amorphous InGaZnO4 quenched at 3 K/ps, O atom (neighbours Ga at 1.89 Å (which has 5 O), Ga at 2.04 Å (5 O), Zn at 2.10 Å (4 O), In at 2.23 Å (6 O)), defect-free, quenched sample 3, 1 eV broadening, energy scale calibrated to ZnO's measured peak by r2SCAN with a full core hole (remark: such values missed their lab check; a learned potential made the glass) -> O K-edge XANES onset energy at σ = 0.25 Mb 532.41 eV, O K-edge XAS intensity-weighted average energy (IWAE, 528–548 eV) 538.63 eV, energy of the 1st of 2 peaks in the oxygen K-edge X-ray absorption spectrum 534.0 eV, O K-edge absorption peak energy (2nd of 2 peaks) 537.6 eV